When Cd incorporated on the Mg sublattice (Cd_Mg) (site 1 of 2) in SrMg2Rh [R3m, rhombohedral] (1 out of 16) is calculated with r²SCAN, the energy of substitution is -0.30 eV.
We ran HSE06 on Al incorporated on the In sublattice (Al_In) in CuInCl4 [I-4, tetragonal] (12.5% Al doping) and found that its calculated max. energy gap near E_F is 3.023 eV and its calculated HOMO-LUMO gap is 3.023 eV.
When PtPb3Bi [P42/mnm, tetragonal] is calculated with rev-vdW-DF2, the DOS within ~0.4 eV of E_F is 0.463 states/eV per atom.
When the (10-10) surface of NaRhS2 [P-3m1] (9.3 Å film) is calculated with SevenNet-l3i5 (machine-learned potential), the surface formation energy is 0.55 J m-2.
When TaMo4Si3 [C2/c, monoclinic] is calculated with r²SCAN, the unit cell dimension a is 10.88 Å, the lattice parameter b is 9.669 Å and the unit-cell parameter c is 4.981 Å.
When URuB4 [Cmmm] is calculated with r²SCAN, the DOS within ~0.4 eV of E_F is 0.836 states/eV per atom.
When a neutral Se vacancy defect (Vac_Se) in Cu3NbSe3Te [R3m, rhombohedral] (32-atom supercell) is calculated with HSE06, the calculated max. energy gap near E_F is 1.719 eV and the calculated HOMO-LUMO gap is 1.719 eV.
When a neutral O vacancy defect (Vac_O) (site 1 of 3) in gadolinium pyrosilicate [C2/m, monoclinic] (33-atom simulation cell, with respect to the elemental phases) is calculated with PBEsol, the formation enthalpy is 5.79 eV.